First-principles data

Task: estimate the DFT-LDA result for HP3-silicon disulfide.
Answer: calculated band gap 3.1 eV

Q: What does DFT (PBE) give for InF$_{3}$ (indium fluoride) [Pm$\bar{3}$m, No. 221] (lattice parameters set to ScF$_{3}$ values) (remark: without LO-TO splitting)?
A: The highest Γ-point phonon frequency is 632 cm-1.

Q: What does SevenNet-l3i5 (machine-learned potential) give for PbZnTe$_{2}$ [P3m1, No. 156]?
A: The average volume per atom is 37 A^3/atom.

Q: What does r2SCAN meta-GGA give for HfZrN2 [P4/mmm] (+1% uniaxial strain along [100]) (remark: without LO-TO splitting)?
A: The highest Γ-point phonon frequency is 514 cm-1.

Task: estimate the DFT (PBEsol) result for MnFe$_{3}$N [P4/mmm, No. 123].
Answer: unit cell dimension a 3.773 Å, cell parameter along the c axis 3.661 Å, volumetric mass density 7.532 g/cm^3, average nearest-neighbor distance 2.013 Å, shortest Mn nearest-neighbour distance 1.831 Å and maximum distance from Mn to its first-shell neighbors 1.831 Å

Q: What does PET-MAD-S 1.6 (machine-learned potential) give for WMo$_{7}$ [P2/m, No. 10] (remark: without LO-TO splitting)?
A: The highest Γ-point phonon frequency is 226 cm-1.

Q: What does PET-OMAD-S+D3(BJ) (machine-learned potential) give for Cd2AsBr [P3m1] (remark: without LO-TO splitting)?
A: The highest Γ-point phonon frequency is 229 cm-1.

Q: What does DFT (PBEsol) give for MoVAl [I4mm, No. 107]?
A: The DOS near E$_{F}$ (about ±0.2 eV) is 0.662 states/eV per atom and the average Fermi velocity is 2.735 10⁵ m/s.

Task: estimate the DFT (PBE) result for MgCd [P3m1, No. 156] (+4.5% (0001) biaxial strain).
Answer: out-of-plane strain ε$_{⊥}$ for the (0001) orientation -3.602 %

Task: estimate the SCAN result for TaHfN$_{2}$ [P4/mmm, No. 123] (remark: doubtful: it includes the strain energy of another functional's geometry).
Answer: formation energy from the elements -1.4 eV per atom

Q: What does DFT (PBEsol) give for GaNO4 [I-4] (on the lattice of AlNO4)?
A: The Voigt–Reuss–Hill shear modulus is 25.33 GPa, the Hill-averaged Young's modulus is 66.23 GPa, the elastic stiffness constant C$_{11}$ is 96.83 GPa, the elastic stiffness constant C$_{12}$ is 23.05 GPa and the elastic stiffness constant C$_{13}$ is 51.25 GPa.

Task: estimate the DFT (PBE) result for Mg4SSeTe2 [Pm, monoclinic] (at a pressure of 1.5 GPa).
Answer: average volume per atom 28 A^3/atom

Q: What does PET-OMat-S (machine-learned potential) give for K$_{2}$PtSeS [Pmmm, No. 47] ((001)-plane biaxial strain: -2.4%, cell clamped out of plane) (remark: without LO-TO splitting)?
A: The highest Γ-point phonon frequency is 334 cm-1.

Q: What does WC give for rock-salt lead telluride [Fm$\bar{3}$m, No. 225] (-1% (001) biaxial strain)?
A: The calculated E$_{g}$ (direct) is 0.590 eV.
As measured, unstrained PbTe (rocksalt, Fm-3m) has a smallest direct gap of 0.32 eV (300 K).

Task: estimate the rev-vdW-DF2 result for Pd$_{2}$Se$_{3}$S [P2$_{1}$, No. 4] ((001)-plane biaxial strain: +1.5%, cell clamped out of plane).
Answer: average nearest-neighbor distance 2.385 Å, shortest Se nearest-neighbour distance 2.281 Å and maximum distance from Se to its first-shell neighbors 2.526 Å

Task: estimate the rev-vdW-DF2 result for W$_{2}$SeTe$_{3}$ [P3m1, No. 156] (+2.4% [11$\bar{2}$0] uniaxial strain, lateral dimensions fixed).
Answer: average nearest-neighbor distance 2.680 Å, shortest Se nearest-neighbour distance 2.574 Å and maximum distance from Se to its first-shell neighbors 2.591 Å

Task: estimate the PBE+U result for YMnF$_{6}$ [P4$_{2}$/mcm, No. 132].
Answer: net spin moment 0.5 μB/atom

Task: estimate the PBE+U result for BaSrReSnO$_{6}$ [P3m1, No. 156] (lattice parameters set to BaSrMnSnO$_{6}$ values).
Answer: max. atomic spin moment m$_{s}$ 2.007 Bohr magnetons

Q: What does PET-OMAD-S (machine-learned potential) give for Sc$_{3}$YIn$_{2}$N$_{6}$ [C2/m, No. 12]?
A: The average volume per atom is 12 A^3/atom.

Task: estimate the DFT (PBE) result for Zr$_{2}$Ti$_{4}$NbN$_{7}$ [R$\bar{3}$m, No. 166] (external pressure of 6 GPa).
Answer: DOS near E$_{F}$ (about ±0.4 eV) 0.399 states/eV per atom

Q: What does MACE-MPA-0 (machine-learned potential) give for TiMoS$_{3}$ [P2$_{1}$/m, No. 11] (-2.25% (001) biaxial strain)?
A: The E$_{strain}$ is 10.01 meV atom⁻¹ and the mean in-plane stress (negative in compression) is -4.292 GPa.

Q: What does DFT (PBE) give for NiAs-type chromium antimonide?
A: The net spin moment is 1.5 μB/atom.

Task: estimate the DFT (PBEsol) result for Ba$_{2}$Na$_{2}$CS [P$\bar{6}$m2, No. 187].
Answer: average volume per atom 25 A^3/atom

Q: What does DFT (PBE) give for InH$_{2}$F [P4/mmm, No. 123]?
A: The average volume per atom is 16 A^3/atom.